Compound	Space group	Case	Functional	Remark	Result	experimental value
MgZnO2	I41/amd	(001) surface, 10.6 Å film	PBE0@PBE	-	computed bandgap 3.9 eV	Mg0.5Zn0.5O (alloy): band gap = 4.5 eV (film)
LiFeP(100) slab	P4/nmm	7.3 Å thin film	LDA	doubtful: it includes the strain energy of another functional's geometry	surface energy per unit area 2.0 J/m^2	-